Calculated properties

- half-Heusler NaMgP (F-43m): DFT (r2SCAN) lattice thermal conductivity (κ_xx + κ_yy + κ_zz)/3 at 300 K 7.546 W/m-K, directionally averaged lattice thermal conductivity at 300 K without isotope scattering 7.685 W/m-K
- Cu2Si (P-62m): DFT (r2SCAN) formation enthalpy 0.03 eV atom⁻¹
- Mg3Mn3Se4Te2 (P3m1), (0001) in-plane biaxial strain of +3%: CHGNet 0.3.0+D3(BJ) (machine-learned potential) (remark: not the ground state; without LO-TO splitting) highest phonon wavenumber at q = 0 (without LO–TO splitting) 235 cm^-1
- MgPbSn4SeS5 (Pm): MACE-MPA-0 (machine-learned potential) formation enthalpy -0.56 eV atom⁻¹
- CaPtPb2O6 (Cmmm), +3% uniaxial strain along [100]: DFT (LDA) (remark: doubtful: the average over energy may be far from the value at the Fermi level itself, and can even change the other way) density of electronic states g(E) within roughly 0.2 eV on either side of the Fermi level 0.297 states/eV per atom
- niobium indium carbide MAX phase (P6_3/mmc): DFT (r2SCAN) density of electronic states g(E) within roughly 0.2 eV on either side of the Fermi level 0.434 states/eV per atom
- LaLuY2O6 (Pm), uniaxial strain ε = -0.5% along [100]: PET-OMAD-S (machine-learned potential) (remark: doubtful: it relaxed to a cell whose proportions differ from the given one's by over 8%) volume per atom 14.0 Å³/atom
- Mg2ZnO3 (P-6m2), (0001) in-plane biaxial strain of +1%: DFT (r2SCAN) lattice thermal conductivity (κ_xx + κ_yy + κ_zz)/3 at 300 K 24.93 W/m-K, lattice thermal conductivity perpendicular to the c axis at 300 K 22.93 W/m-K, κ_L,c(300 K) 28.91 W/m-K, directionally averaged lattice thermal conductivity at 300 K without isotope scattering 25.72 W/m-K
- BaSrScSbO6 (Cm): PBE0-1/3 theoretical bandgap 7.45 eV
- Mg3Zr2Ru (P4/mmm): PET-OMat-S (machine-learned potential) formation enthalpy -0.15 eV atom⁻¹
- BaSrW2O8 (I-4): DFT-PBEsol volume per atom 15.5 Å³/atom
- Sr2Ru2NiIrAs4 (C222), -1.2% biaxial strain in the (010) plane: DFT-PBEsol (remark: without LO-TO splitting) highest phonon wavenumber at q = 0 (without LO–TO splitting) 286 cm^-1